Q: What does PBEsol ΔSCF on r2SCAN+rVV10 geometries give for a Si atom (in Cl2HSi; bonded to H and 2 Cl, and to Ge of the surface) of reacted SiHCl3 (split into Cl2HSi (on Ge) and Cl (on Ge)) on p(2×2) asymmetric-dimer reconstruction of clean Ge(100) (adsorbed at a surface density of 0.78 × 10¹⁴ per cm²) (remark: its lab check passed, but had no case like this; other products may be lower)?
A: The Si 2p3/2 BE (vs. E_vac of the adsorbate-free surface, one-point calibration to experiment) is 106.34 eV.

Task: estimate the RPBE//r2SCAN+rVV10 result for the reaction C4H10N* → C4H9N + H* at a full inhibitor layer of butylamine (bound by BuNH2 → C4H10N* + ½ H2; 5.9 per nm²) on bare (110) face of molybdenum (slab cell with a surface area of 1.54 nm²) (remark: r2SCAN+rVV10 missed its lab check on layers' densities and losses; a lower path may exist).
Answer: energy barrier 1.12 eV

Task: estimate the r²SCAN result for a Zn atom (bonded to 4 O; 2.77 Å from the defect) at an O vacancy (charge 0; the missing O was bonded to 1 In and 3 Zn; nearest metals In at 1.2 Å, Zn at 2.0 Å, Zn at 2.4 Å, Zn at 2.8 Å and Zn at 3.3 Å) in amorphous In-Ga-Zn oxide (In:Ga:Zn = 3:1:1) (remark: such values missed their lab check; a learned potential made the glass).
Answer: C_Q(⁶⁷Zn) 26.6 MHz and quadrupolar asymmetry 0.17

Q: What does ωB97X-D3(BJ) give for gaseous GeH2FCl⁺ (doublet, cation of: chlorofluorogermane)?
A: The zero-point energy EZP is 0.508 eV, the harmonic frequency of the softest vibrational mode is 152 cm⁻¹ and the highest ν_harm is 2284 cm⁻¹.

Q: What does ωB97M-V/SMD//B3LYP-D4 give for the solution-phase reaction H2O2 + SiH(OH)(SiH3)(SnH3) → H2O + Si(OH)2(SiH3)(SnH3) (solvent: water) (un-ionized molecules at 1 M in pure water, without explicit solvation) (remark: checked against only a few measurements)?
A: The G(products) − G(reactants) at 25 °C is -431.6 kJ mol⁻¹ and the electronic energy change of the reaction is -448.4 kJ mol⁻¹.

Q: What does PBEsol ΔSCF on r2SCAN+rVV10 geometries give for a surface F atom (bonded to 2 Hf; 0.3 Å below the adsorbate-free surface's top heavy atom; one of 2 alike) beside intact adsorbed acetylacetone (enol) on fluorinated m-HfO2(-111) at a coverage of 18.3 F atoms nm⁻² (adsorbed at a surface density of 0.76 × 10¹⁴ per cm²) (remark: its lab check passed, but had no case like this; the surface is metastable, as it has a lower form; a bond of the surface opens)?
A: The F 1s BE (vs. E_vac of the adsorbate-free surface, one-point calibration to experiment) is 691.95 eV.

Q: What does PBEsol ΔSCF on r2SCAN+rVV10 geometries give for a Cl atom (bonded to Si and Co of the surface) of reacted SiMeCl3 (split into CH3Cl2Si (on Co and Si) and Cl (on Co and Si)) on bare CoSi2(111), ending in a Si-Co-Si trilayer (coverage 0.91 per nm²) (remark: its lab check passed, but had no case like this; other products may be lower)?
A: The Cl 2p3/2 core-level binding energy (CLBE, Fermi-level reference, aligned to one measured peak) is 198.94 eV.

Task: estimate the harmonic transition-state theory on r2SCAN+rVV10//rev-vdW-DF2 result for the reaction (MeCp)* + O* → cyclo[C(CH2)CHCHCHCH]* + OH* on Rh(211) (remark: the same calculation in rev-vdW-DF2 missed its lab check on barriers; the slab's lower magnetic state isn't used).
Answer: log₁₀(k1/s⁻¹), forward step, per site with θ = 1 for each adsorbed reactant, T = 200 °C 2.9, log₁₀(k1/s⁻¹), forward step, per site with θ = 1 for each adsorbed reactant, T = 300 °C 4.6, log₁₀(k1/s⁻¹), forward step, per site with θ = 1 for each adsorbed reactant, T = 400 °C 5.8 and log10 kb (s⁻¹ per site, unit coverages) at 300 °C -0.2

Task: estimate the r2SCAN+rVV10 result for pyridine adsorbed on hydroxylated α-Al2O3(0001), with 15.3 bridging OH per nm² (intact molecule, surface coverage 0.73 nm^-2).
Answer: adsorbate charge state from Bader charge analysis (net charge, electron gain negative) 0.03 e and ΔE_vac on adsorption -0.12 eV

Task: estimate the transition-state theory on optB88-vdW//r2SCAN+rVV10 result for the reaction O-H* + HfCpCl3 → O-Hf(C5H5)Cl2* + HCl (HfCpCl3 = trichloro(cyclopentadienyl)hafnium) at a full inhibitor layer of bis(dimethylamino)dimethylsilane (bound by SiMe2(NMe2)2 + H* → SiC4H12N* + C2H7N; 2.1 per nm²), less one molecule per cell, on amorphous SiO2 with 4.1 OH/nm² (1.45 nm² slab cell, gas phase at 10 Pa) (remark: not checked against measurements; one patch of a glass that a learned potential made; the reference layer relaxed to a lower form; the slab has a lower form; with estimated vibrations).
Answer: lg(r_net / s⁻¹) per site, competing pathways excluded, T = 150 °C 2.0, lg(r_net / s⁻¹) per site, competing pathways excluded, T = 250 °C 1.4 and lg(r_net / s⁻¹) per site, competing pathways excluded, T = 350 °C 1.0

Q: What does HSE06 on r2SCAN geometries give for a Zn atom (bonded to 5 O; 3.93 Å from the defect) at an O vacancy holding one H (charge +1; as H on metal; the missing O was bonded to 2 In, 1 Ga and 1 Zn; nearest metals Ga at 1.8 Å, Zn at 2.0 Å, In at 2.5 Å, In at 3.1 Å and In at 3.7 Å) in amorphous InGaZnO4 with a low mass density of 5.24 g cm⁻³ (remark: such values missed their lab check; a learned potential made the glass)?
A: The C_Q(⁶⁷Zn) is 5.8 MHz.

Task: estimate the scalar-relativistic r2SCAN result for the K + Re system (two neutral atoms in free space) (lowest electronic state obtained, classical binary collision, repulsive part of the potential only, energy in the centre-of-mass frame) (remark: not checked against measurements).
Answer: momentum-transfer cross section at 100 eV 4.24 Å², momentum-transfer cross section at 300 eV 2.64 Å², momentum-transfer cross section at 1000 eV 1.45 Å² and momentum-transfer cross section at 3000 eV 0.752 Å²

Q: What does HSE06 on r2SCAN+rVV10 geometries give for charge-compensated Y-doped tetragonal HfO2 (P42/nmc) with Y on 18.8% of cation sites and vacancies on 4.69% of O sites (stress-free, Hf26Y6O61 SQS supercell, one configuration) (remark: not checked against measurements; the polar phase is strongly distorted; the tetragonal cell is distorted, and is tetragonal only on average; nearer to cubic than to tetragonal)?
A: The HOMO energy relative to the polar Pca2_1 phase, anion-aligned is 0.05 eV and the CBO with respect to the polar Pca21 phase, aligned at the anions is 0.36 eV.

Q: What does RPBE//rev-vdW-DF2 give for the SiHCl2(a) → SiCl2(a) + H(a) step on the C49-TiSi2(021) slab terminated by Si (bulk cell with a < c < b) (remark: not checked against measurements)?
A: The ΔEr (each adsorbed species calculated separately) is -0.25 eV.

Task: estimate the optB88-vdW//rev-vdW-DF2 result for a CN adsorbate layer on Si-terminated PtSi(011), indexed with b < a < c (lateral cell area: 1.58 nm²) (remark: not checked against measurements).
Answer: mean formation energy per adsorbate at 0.6 per nm², referenced to CH4(g), NH3(g) and H2(g) 2.14 eV, mean formation energy per adsorbate at 2.5 per nm², referenced to CH4(g), NH3(g) and H2(g) 2.20 eV, mean formation energy per adsorbate at 5.1 per nm², referenced to CH4(g), NH3(g) and H2(g) 2.27 eV and mean formation energy per adsorbate at 10.1 per nm², referenced to CH4(g), NH3(g) and H2(g) 2.72 eV

Q: What does GGA-PBEsol give for held-flat layered hexagonal Al0.83Sc0.17N with 12.5% O substituting on the anion sublattice and 4.17% charge-compensating vacancies on the cation sublattice (stress-free, Al38Sc8N42O6 SQS supercell, one configuration) (remark: not checked against measurements)?
A: The lattice parameter a is 3.370 Å and the lattice parameter c is 4.190 Å.